DFT results

[r2SCAN] In2O3 (Ia-3) with Sc on 1.56% of the In sites (4.8×10²⁰ cm⁻³), periodic array of neutral dopants, site beside 6 O, at the undoped r2SCAN lattice, site symmetry 2 (remark: not checked against measurements; another form is close in energy, and other methods may prefer it): fractional lattice constant change divided by dopant number density = -0.84 Å^3, calculated energy gap change attributable purely to doping-induced lattice strain = 0.007 eV